Calculated properties

With HSE06, we obtain for the (Co_i + Zn_Si) complex in diamond cubic Si (charge 0, spin 1/2, about Cs symmetry, nucleus: Si with 4 Si at 2.36 to 2.39 Å and 1 Co at 2.81 Å, 2.81 Å from the atom with the most spin, mean of 2 alike) (remark: the ground state is unsure; may be spin-contaminated; the isotropic part lacks core polarization) an isotropic HFCC of ²⁹Si of -21.8 MHz and a silicon-29 dipolar hyperfine coupling constant (A∥ − A_iso)/2 of 1.98 MHz.
Calculations on the (P_Si + Cl_C) complex in 4H-SiC (4H polytype, charge -1, spin 1/2, on the hexagonal site of C and the quasi-cubic site of Si, about C1 symmetry, nucleus: Si with 4 C at 1.88 to 1.89 Å, 2.68 Å from the atom with the most spin) with DD-PBE0 on HSE06 geometries (remark: the isotropic part lacks core polarization) yield an isotropic HFCC of ²⁹Si of -25.6 MHz and a silicon-29 dipolar hyperfine coupling constant (A∥ − A_iso)/2 of -1.52 MHz.
With HSE06, we obtain for the (V_O + S_O) complex in quartz (SiO2) in P3_221 (charge -1, spin 1/2, about C1 symmetry, nucleus: Si with 2 O at 1.66 to 1.69 Å, 1 S at 2.15 Å and 1 Si at 2.37 Å, with the most spin) (remark: a lower, rearranged state exists; the isotropic part lacks core polarization) an isotropic HFCC of ²⁹Si of -593 MHz and a silicon-29 dipolar hyperfine coupling constant (A∥ − A_iso)/2 of -25.9 MHz.